DFT results

According to DFT (LDA), CsGeSb in P3m1 has a volume of 33 Å³/atom.
According to DFT-r2SCAN, YSeO3F in P21/m (+1.5% uniaxial strain along [100]) has a volume of 17 Å³/atom.
At the LDA+U level, O₅TeTi₃ in P31m shows a volume of 16 Å³/atom.
According to r2SCAN+rVV10, Cl₂Sr₂Te in P3̄m1 has a volume of 32 Å³/atom.
At the DFT-HSE06 level, BIn₃Sb₄ in I4̄2m shows a volume of 30 Å³/atom.
According to PET-MAD-S 1.6 (machine-learned potential), Al₅In₂Sb₇ in R3m has a volume of 31 Å³/atom.
At the BEEF-vdW level, PbSi₂Sn₃ in Imm2 shows a volume of 32 Å³/atom.
At the PET-OMat-S (machine-learned potential) level, AsGa₂InP₂ in I4̄m2 ((001)-plane biaxial strain: +3.6%) shows a volume of 25 Å³/atom.